{"compound": "CoNi2Zn(10-10)", "space_group": "R-3m, no. 166", "system": "film thickness 3.6 Å", "method": "PBEsol", "computed band gap [eV]": 0.00}
{"compound": "ScNi8P2(001)", "space_group": "C2/m, no. 12", "system": "film thickness 6.7 Å", "method": "HSE06", "computed band gap [eV]": 0.00}
{"compound": "Hf2Te", "space_group": "C2/m", "method": "HSE06", "computed band gap [eV]": 0.00}
{"compound": "In5P2AsSb2", "space_group": "Imm2", "method": "HISS", "computed band gap [eV]": 0.45}
{"compound": "Ba2TiSe4", "system": "slab cut parallel to the (100) plane, thickness t ≈ 7 Å (ordered-cell indices)", "method": "PBEsol+DMFT", "computed band gap [eV]": 0.00}
{"compound": "VNbO4", "space_group": "Cmm2", "system": "(100) surface, 6.6 Å film", "method": "HSE06", "remark": "doubtful", "computed band gap [eV]": 0.70}
{"compound": "NbNi2Sn", "system": "slab cut parallel to the (110) plane, about 11 Å thick, with aluminum in place of the outermost tin", "method": "HSE06", "computed band gap [eV]": 0.00}
{"compound": "NbWSSe3", "space_group": "Pmn2_1, no. 31", "system": "2D form, 1-layer slab", "method": "HSE06+D3(BJ)", "computed band gap [eV]": 0.00}